Simulation summary

At the PBEsol level, Sr3Ir5Te13 (space group C2/m) shows an atomic volume of 27.8 Å³/atom. At the r2SCAN+rVV10 level, MnSn4O4(PO4)5 (space group P1) shows an atomic volume of 13.6 Å³/atom.